Calculated properties

Q: What does DFT-r2SCAN give for Hf3TiSb2As2 in P3m1?
A: The ε_1 at 633 nm is 5.2 and the imaginary part of the dielectric constant at a wavelength of 633 nm is 17.

Task: estimate the DFT-r2SCAN result for Co2BeGe in Fm-3m.
Answer: ε_1 at 633 nm 1.6 and imaginary part of the dielectric constant at a wavelength of 633 nm 18

Q: What does DFT-r2SCAN give for ScCuIn in P-62m?
A: The ε_1 at 633 nm is -0.81 and the imaginary part of the dielectric constant at a wavelength of 633 nm is 22.

Q: What does DFT-r2SCAN give for Nb2PtSn in P4/mmm?
A: The ε_1 at 633 nm is -4.1 and the imaginary part of the dielectric constant at a wavelength of 633 nm is 19.

Q: What does DFT-r2SCAN give for TiTaRh in Cmcm, no. 63?
A: The ε_1 at 633 nm is -0.93 and the imaginary part of the dielectric constant at a wavelength of 633 nm is 28.

Task: estimate the DFT-r2SCAN result for Zr3Pt3ZnIn2 in Amm2.
Answer: ε_1 at 633 nm 8.2 and imaginary part of the dielectric constant at a wavelength of 633 nm 29

Task: estimate the DFT-r2SCAN result for Zr3NbN in Pm-3m, no. 221.
Answer: ε_1 at 633 nm -4.1 and imaginary part of the dielectric constant at a wavelength of 633 nm 22

Q: What does DFT-r2SCAN give for La8Ag2Au in C2/m?
A: The ε_1 at 633 nm is -14 and the imaginary part of the dielectric constant at a wavelength of 633 nm is 22.

Q: What does DFT-r2SCAN give for CaYAl in P63/mmc, no. 194?
A: The ε_1 at 633 nm is -6.9 and the imaginary part of the dielectric constant at a wavelength of 633 nm is 18.

Task: estimate the DFT-r2SCAN result for La2Pt4GeSb3 in P-4m2, no. 115.
Answer: ε_1 at 633 nm 3.8 and imaginary part of the dielectric constant at a wavelength of 633 nm 16

Q: What does DFT-r2SCAN give for Zr3Co2Si7 in P2/m, no. 10?
A: The ε_1 at 633 nm is -1.5 and the imaginary part of the dielectric constant at a wavelength of 633 nm is 27.

Q: What does DFT-r2SCAN give for BaCa5Au6 in P2/m?
A: The ε_1 at 633 nm is -4.2 and the imaginary part of the dielectric constant at a wavelength of 633 nm is 4.5.